At the ωB97M-V//ωB97X-D3(BJ) level, gaseous LaCl3(thf) (name: trichloro(tetrahydrofuran)lanthanum) shows a La 5d share of the extra electron's orbital in the relaxed anion of 45 %, a La 6s share of the extra electron's orbital in the relaxed anion of 35 %, a share of the extra electron's orbital in the relaxed anion that lies outside the free atoms' occupied shells of 17 % and a root-mean-square radius of the extra electron's orbital in the relaxed anion of 2.5 Å.